Calculated properties

DD-PBE0 run on O vacancy in a-InGaZnO4 (quench rate 270 K/ps), sample #2 (168 atoms), Fermi level at the CBM, relative to ½O2 (remark: a learned potential made the glass; not checked against measurements) finished: E_form (q = 0, most stable site) = 2.58 eV
rev-vdW-DF2 run on OH-terminated α-cristobalite SiO2(101) with 4.9 single Si-OH groups per nm², band of the umbrella of CH3 bonded to C (2 modes per cell) at the reacting site after the step O-H* + Hf(MeCp)2Me(OMe) → O-Hf(MeCp)2(OMe)* + CH4, 1.6 nm² per periodic cell (remark: not checked against measurements; the product may have lower forms) finished: surface-normal component of the infrared intensity per cell = 1.4 km/mol
RPBE on rescaled rev-vdW-DF2 geometries run on Cu_Ru defect 4.6 Å below the Ru(10-10) surface (remark: the same calculation in rev-vdW-DF2 missed its lab check on pure metals) finished: ΔE_sub (Cu from Cu(s), Ru to Ru(s)) = 0.80 eV